Simulation summary

formula	symmetry	case	theory	remark	result
Zn2InAl3O8	Cm	+1% uniaxial strain along [100]	PBE	doubtful	hole effective mass (harmonic mean over directions) 2.000 mₑ
tellurium-I	-	(0001) biaxial strain, ε∥ = -2.25%, ε⊥ = 0	PBE+D3(BJ)	-	lowest ω_opt(Γ) (< 0 if imaginary) 80.64 cm^-1
Au2NiAg	F-43m	pressure: 10 GPa	PBEsol	-	atomic volume 14.8 A^3/atom
Sn2SbTaO6	Pmm2	-	LDA	-	density of states within about 0.2 eV of the Fermi energy 0.228 states/eV per atom